Simulation summary

Within r2SCAN, ordered Sr$_{0.5}$Ca$_{1.5}$Si in Pmc2$_1$ (600 K) is found to have a single-grain lattice thermal conductivity κ$_l$ (a axis, 100 nm grain) of 0.91 W/m-K, a single-grain lattice thermal conductivity κ$_l$ (b axis, 100 nm grain) of 0.85 W/m-K and a phonon thermal conductivity in the c direction inside one 100 nm grain of 0.85 W/m-K.